Computed values

When an O vacancy with added H near the interface of amorphous HfO2 on amorphous InGaZnO4 (0.0 Å into the amorphous HfO2 from interface 1) is calculated with HISS (remark: one site in one model; the glass itself may hold the carrier; the passivant doesn't stay bonded at the defect; includes a wider rearrangement of the stack; its depth differs with its charge; the same calculation in HSE06 missed its lab check), the thermodynamic transition level ε(+3/+1) relative to the valence band maximum of amorphous InGaZnO4 is 3.30 eV.

We ran ωB97M-V/C-PCM//B3LYP-D4 on the Ge-Ge bond-breaking attack of HF2⁻(aq) on the GeH2(GeH3)-GeH3 cluster model of germanium (direct reaction in 1 M etchant without forming an adduct, 3 extra explicit solvent waters) (remark: this method missed its lab check) and found that its ΔG_RC relative to isolated reactants (T = 25 °C) is 41.6 kJ/mol, its Gibbs energy of the transition state relative to the separated reactants (Ge-F forms, Ge-Ge breaks and H transfer, 25 °C) is 156.2 kJ/mol and its free energy of the product complex with respect to the isolated reactants at 25 °C is 37.4 kJ/mol.

We ran DFT (r2SCAN) on an O atom (bonded to 2 In and 1 Ga; 2.74 Å from the defect) at an O vacancy holding one H (charge +1; as H on metal; the missing O was bonded to 1 In and 2 Ga; nearest metals Ga at 2.1 Å, Ga at 2.5 Å, In at 3.1 Å, Ga at 3.2 Å and Ga at 3.6 Å) in a-InGaO (In:Ga = 2:1) (remark: such values missed their lab check; a learned potential made the glass) and found that its ¹⁷O quadrupolar coupling constant C_Q is 5.73 MHz and its quadrupole asymmetry parameter η is 0.13.

We ran detailed balance with unit sticking on RPBE//rev-vdW-DF2 on NO on Co/Si-terminated CoSi(100) (remark: the same calculation in rev-vdW-DF2 missed its lab check on binding energies) and found that its lg(k_des/s⁻¹) at T = 200 °C is -5.4, its lg(k_des/s⁻¹) at T = 300 °C is -1.7 and its lg(k_des/s⁻¹) at T = 400 °C is 0.9.

We ran one-shot HSE06 on r2SCAN+rVV10 orbitals and geometries on a free-standing (110) film of 5 cation layers cut from zinc blende (F-43m) ZnO (indexed on a 4.5 × 4.5 × 4.5 Å cell, bare) (remark: not checked against measurements; the k-mesh can miss a band edge) and found that its depth of the bulk conduction band minimum below the mean vacuum level of the two faces is 4.88 eV.

When CH3C adsorbed on PtSi(011) with Si termination (axes b < a < c) (surface cell area 1.58 nm²) is calculated with r2SCAN+rVV10//rev-vdW-DF2 (remark: not checked against measurements; the surface itself rearranges; at best metastable in rev-vdW-DF2), the integral formation energy per adsorbate at 5.1 nm⁻², CH4(g)/H2(g) references is 2.54 eV and the integral formation energy per adsorbate at 8.2 nm⁻², CH4(g)/H2(g) references is 2.76 eV.

When Mo(CO)2(ads) → Mo(CO)(ads) + CO(ads) on N-covered Mo(321), initial N coverage 10.8 atoms nm⁻² (surface cell area 1.11 nm²) is calculated with optB88-vdW//rev-vdW-DF2 (remark: the same calculation in rev-vdW-DF2 missed its lab check on clean surfaces' barriers; the layer has a lower arrangement that the search missed; the surface itself rearranges; the layer rearranges into a higher form than its reference, and a lower one may exist; the search may have missed a lower arrangement of the layer; only an estimate, as no saddle converged), the coverage-induced shift of the transition-state energy from its clean-surface value, both relative to the gas phase is 1.16 eV.

When an antimony substitutional on aluminum in corundum (Al2O3) (isotropic average, with 1e20 neutral defects per cm³) is calculated with PBEsol (partly with r2SCAN force constants) + T-matrix and Boltzmann transport (remark: the same calculation in r2SCAN missed its lab check; may not be converged in the phonon mesh), the κ_L (300 K, defect mass perturbation only) is 28.0 W/mK and the κ_lat at 300 K with the defect modeled as a pure force-constant perturbation is 29.9 W/mK.

When the complex formed by an oxygen interstitial and an interstitial hydrogen atom in indium gallium zinc oxide (InGaZnO4) (space group P2/m) (Ga and Zn ordered in rows, charge +1, C1 symmetry, local vibrational mode: the 3rd highest of 4, shared by the defect's O and H) is calculated with DFT (r2SCAN) (remark: its lab check passed, but had no case like this), the harmonic wavenumber is 983 cm^-1, the wavenumber ν̃ in the harmonic approximation for ²H on the defect's H site is 982 cm^-1, the harmonic LVM frequency with the defect's ¹⁶O replaced by ¹⁸O is 967 cm^-1 and the harmonic wavenumber after ¹⁶O → ¹⁸O isotope substitution at an O site 1.45 Å from the defect O atom is 949 cm^-1.

We ran r2SCAN-D4//ωB97X-D3(BJ) on the gas-phase dissociation Sb(iPr)Cl2 → Sb(iPr)Cl + Cl (remark: not checked against measurements) and found that its bond dissociation energy at 0 K is 3.48 eV.

We ran HSE06 on r2SCAN geometries on a hydroxyl's H at interstitial H (charge +1) in amorphous In-Zn oxide (In:Zn = 5:1) (remark: such values missed their lab check, which had only other elements; a learned potential made the glass) and found that its mean magnitude of the ²H quadrupolar coupling constant C_Q over 8 sites is 0.227 MHz, its smallest absolute ²H quadrupole coupling constant C_Q among 8 sites is 0.176 MHz, its unsigned quadrupolar coupling C_Q of the ²H nucleus, greatest value among 8 sites is 0.309 MHz and its ²H NQCC (C_Q) magnitude scatter (1σ, N = 8 sites) is 0.046 MHz.

We ran r2SCAN-D4//ωB97X-D3(BJ) on the gas-phase dissociative ionization e⁻ + Sn(OEt) → Sn + OEt⁺ (rearranged) + 2 e⁻ (remark: not checked against measurements; an atom's spin-orbit lowering may be too small) and found that its thermochemical threshold at 0 K is 9.48 eV.

We ran r2SCAN on r2SCAN+rVV10 geometries on a Cl atom (bonded to 3 Ru of the surface) of reacted TiCl4 (split into Cl3Ti (on O and Ru) and Cl (on Ru)) on 0.25 ML O(hcp)/Ru(0001)-(2×2) (surface coverage 0.99 nm⁻²) (remark: other products may be lower) and found that its ground-state Bader charge of Cl is -0.45 e, its net Bader charge of the core-ionized chlorine atom, core-hole charge included is -0.02 e and its extra electrons in the adsorbate's Bader volumes with the core hole relative to the ground state (overestimate of charge transfer) is 0.61.

When one impact of a neutral 25 eV Ar atom on Cl-terminated Si0.5Ge0.5(100)-(2×1) (one Cl per dimer atom) (incident along the normal, on a line that passes 0.53 Å from Cl 2.0 Å above the top and 1.22 Å from Ge at the top, slab at 0 K, depths below the host's highest atom, negative above it) is calculated with r2SCAN molecular dynamics (remark: one trajectory, not a mean), the depth of the incident particle at 43.2 fs is -2.91 Å, the depth of the incident particle at 55.9 fs is -2.92 Å, the depth of the incident particle at 87.9 fs is -3.43 Å, the depth of the incident particle at 118.9 fs is -4.25 Å, the depth of the incident particle at 133.9 fs is -4.66 Å and the depth of the incident particle at 163.9 fs is -5.50 Å.

When Sb on Al's site at the top of the slip by 1/6[11-2] on (111) in Al (space group Fm-3m) is calculated with DFT (r2SCAN), the nearest-neighbour distance of Sb at the site closest to the fault plane is 2.885 Å, the nearest-neighbor distance of Sb far from the fault is 2.906 Å and the relaxation volume far from the fault is 12.0 Å³.

When Ti(N(CH3)2)3Cp adsorbed on Si-terminated C54-TiSi2(111) is calculated with rev-vdW-DF2, the change in zero-point vibrational energy (ZPVE) upon adsorption is 0.09 eV, the net atoms-in-molecules (AIM) charge of the adsorbate is -0.09 e, the ΔWF on adsorption, 1.82 nm² per adsorbate is -1.30 eV and the ω_max of the adsorbate (harmonic) is 3149 cm^-1.

When the band of the bend of OH bonded to two Hf (the higher in wavenumber of 2 such; 2 modes per cell) at the reacting site before the step O-H* + HfCl4 → O-HfCl3* + HCl on hydroxylated m-HfO2(-111) (2.3 terminal OH and 2.3 μ-OH per nm²) (cell area 1.3 nm²) is calculated with r2SCAN+rVV10 (remark: not checked against measurements), the absolute IR intensity A per cell (E-field perpendicular to the surface) is 2.2 km/mol.

When gaseous SiMe2(OH)2 (name: dihydroxydimethylsilane) is calculated with PBE0-D3(BJ)//ωB97X-D3(BJ) (remark: not checked against measurements), the vertical ionization energy is 10.26 eV and the adiabatic ionization potential is 9.40 eV.

We ran r2SCAN+rVV10 on W-site Se in free-standing 2H-WSe2 single layer (remark: an unsure charge correction; such values missed their lab check) and found that its ε(−2/−1) − E_v is 2.25 eV, its E_c − ε(−2/−1) is -0.54 eV and its (-1/-2) transition level referenced to vacuum is -3.10 eV.

We ran RPBE on r2SCAN geometries on Al migration by the vacancy mechanism in Ti2AlN (space group P63/mmc) (self-diffusion) (remark: not checked against measurements; activation energies built on it missed their lab check) and found that its E_m in the (001) plane is 0.70 eV.

We ran r2SCAN+rVV10 on a shorted capacitor of polar (Pca21) ZrO2 (001) between W(110) electrodes (6 cation planes thick, bcc W strained to fit the film, abrupt single-domain model, polarization counted from cubic fluorite, at the interface that the polarization points away from) (remark: not checked against measurements) and found that its distance between the film's outermost cation plane and the first electrode plane is 2.80 Å, its corrugation of the electrode plane nearest the film is 0.23 Å, its net charge of the nearer electrode half by Bader partitioning, normalised to interface area is 3.14 e/nm², its average Bader charge of the film's outermost O atoms is -1.26 e and its greatest out-of-plane protrusion of the film's O atoms past its interfacial cation layer is 1.41 Å.

When the ligand transfer O* + NbCl5 → O-NbCl4* + Cl*, which hands Cl to a top Si atom (originally bonded to 4 O) on amorphous SiO2 with 1.4 free OH per nm² (1.45 nm² cell) is calculated with transition-state theory on ωB97M-V//r2SCAN+rVV10 (remark: not checked against measurements; a higher saddle may lie on the way; a lower path may exist; one patch of a glass that a learned potential made; the site is in a strained three-membered ring; the surface is metastable, as it has a lower form), the log10 of the rate in s⁻¹ at which a free site reacts over the barrier with the gas at 1 Torr, 150 °C is 1.0, the log10 of the rate in s⁻¹ at which a free site reacts over the barrier with the gas at 1 Torr, 250 °C is 0.8, the log10 of the rate in s⁻¹ at which a free site reacts over the barrier with the gas at 1 Torr, 350 °C is 0.7, the base-10 logarithm of the forward rate constant in s⁻¹ at 150 °C, with the adsorbed state as the initial state is 2.1, the base-10 logarithm of the forward rate constant in s⁻¹ at 250 °C, with the adsorbed state as the initial state is 4.1 and the base-10 logarithm of the forward rate constant in s⁻¹ at 350 °C, with the adsorbed state as the initial state is 5.4.

We ran HSE06-D3(BJ)//r2SCAN+rVV10 on the reaction N-H* + HfI4 → N-HfI3* + HI on AlN(0001) with 0.75 ML NH2 + 0.25 ML NH3 on the surface Al atoms (1.00 nm² supercell) (remark: not checked against measurements; the polar slab has an unscreened field) and found that its ΔE_r for non-interacting reactants going to non-interacting products is -1.54 eV.

We ran r2SCAN+rVV10 on an inhibitor layer of aniline (bound by aniline + OH* → C6H6N* + H2O) on amorphous TiO2 with 4.1 OH per nm² (1.46 nm² cell) (remark: this method missed its lab check on layers' densities and losses; one patch of a glass that a learned potential made; the full layer is unfavourable at 200 °C and 100 Pa) and found that its maximum coverage before sites run out or added molecules gain over 0.5 eV less than the first is 2.7 molecules per nm².